DFT results

- cadmium telluride (CdTe) in P3m1, no. 156, neutral cadmium-on-tellurium antisite (Cd_Te), 36 atoms per supercell: revPBE+D3(BJ) (remark: doubtful) net spin moment of the cell 0.000 μB
- 6H-zinc sulfide, neutral sulfur vacancy (V_S) (site 2 of 3), 36 atoms per supercell: HSE06@PBE calculated widest gap near the Fermi level 2.612 eV, calculated gap between filled and empty levels 2.612 eV; vs experimental value: undoped ZnS (6H, P63mc): band gap = 3.84 eV